* threefold-coordinated Si atom (C_3≡Si•) near the interface of SiO2 on polar 4H-SiC faces, 0.8 Å into the 4H-SiC from interface 1, the Si face, (0001), of 4H-SiC against SiO2, total charge 0, reaction: Si• + HCl → Si-Cl + H: LC-ωPBE + transition-state theory with a kT/h prefactor (remark: one path at one site in one model; the released atom ends up bonded, not free; an end point may not be fully relaxed; the reactants have a lower arrangement; not checked against measurements) log10(k_forward [s⁻¹]), ZPE included, at 125 °C -5.9, log10(k_forward [s⁻¹]), ZPE included, at 400 °C 2.0